compound; system; method; DOS within ~0.4 eV of EF [states/eV per atom]
D0c Pt3Al; point defect W_Pt (site 1 of 2), 1 in 24; rev-vdW-DF2; 0.513